{"formula": "Fe3Co5Ca4Sr4O24", "sg": "P1", "xc": "r2SCAN", "crystal elongation from the Wulff construction": 1.09, "equilibrium morphology flatness": 1.01, "fraction of the Wulff shape covered by the predominant {hkl} family [%]": 19, "area-weighted mean surface energy from the Wulff construction [J/m²]": 1.01, "formation energy ΔEf for a 5 nm crystallite [eV atom⁻¹]": -1.986}
{"formula": "Pd2LaBa", "sg": "P2_1/m", "xc": "r2SCAN", "crystal elongation from the Wulff construction": 1.12, "equilibrium morphology flatness": 1.12, "fraction of the Wulff shape covered by the predominant {hkl} family [%]": 28, "area-weighted mean surface energy from the Wulff construction [J/m²]": 0.62, "formation energy ΔEf for a 5 nm crystallite [eV atom⁻¹]": -0.530, "equilibrium morphology sphericity": 0.91}
{"formula": "Na5InC12(BH4)2", "sg": "P2_1/m", "xc": "r2SCAN+rVV10", "crystal elongation from the Wulff construction": 1, "equilibrium morphology flatness": 5.14, "fraction of the Wulff shape covered by the predominant {hkl} family [%]": 72, "area-weighted mean surface energy from the Wulff construction [J/m²]": 0.56, "formation energy ΔEf for a 5 nm crystallite [eV atom⁻¹]": -0.074, "equilibrium morphology sphericity": 0.60}
{"formula": "TmRhSn", "sg": "P-62m", "xc": "r2SCAN", "crystal elongation from the Wulff construction": 1, "equilibrium morphology flatness": 1.12, "area-weighted mean surface energy from the Wulff construction [J/m²]": 1.32, "formation energy ΔEf for a 5 nm crystallite [eV atom⁻¹]": -0.769, "equilibrium morphology sphericity": 0.95, "area fraction of {0001} facets in the Wulff shape [%]": 0.0}
{"formula": "Mo2RbO4", "sg": "P2_1/m", "xc": "r2SCAN", "crystal elongation from the Wulff construction": 1.05, "equilibrium morphology flatness": 3.03, "fraction of the Wulff shape covered by the predominant {hkl} family [%]": 58, "area-weighted mean surface energy from the Wulff construction [J/m²]": 0.69, "formation energy ΔEf for a 5 nm crystallite [eV atom⁻¹]": -1.958, "equilibrium morphology sphericity": 0.75}
{"formula": "Hg2GeSiAs4", "sg": "I-4", "xc": "r2SCAN+rVV10", "crystal elongation from the Wulff construction": 1.02, "equilibrium morphology flatness": 1, "fraction of the Wulff shape covered by the predominant {hkl} family [%]": 23, "area-weighted mean surface energy from the Wulff construction [J/m²]": 0.67, "formation energy ΔEf for a 5 nm crystallite [eV atom⁻¹]": 0.112, "equilibrium morphology sphericity": 0.97}
{"formula": "GaNdGe2O7", "sg": "P2_1/c", "xc": "r2SCAN", "crystal elongation from the Wulff construction": 1.21, "equilibrium morphology flatness": 1.32, "fraction of the Wulff shape covered by the predominant {hkl} family [%]": 23, "area-weighted mean surface energy from the Wulff construction [J/m²]": 1.13, "formation energy ΔEf for a 5 nm crystallite [eV atom⁻¹]": -2.250, "equilibrium morphology sphericity": 0.90}
{"formula": "Bi4Sb3Te", "sg": "Pm", "xc": "r2SCAN+rVV10", "crystal elongation from the Wulff construction": 1.08, "equilibrium morphology flatness": 1.07, "fraction of the Wulff shape covered by the predominant {hkl} family [%]": 34, "area-weighted mean surface energy from the Wulff construction [J/m²]": 0.40, "formation energy ΔEf for a 5 nm crystallite [eV atom⁻¹]": 0.091, "equilibrium morphology sphericity": 0.91}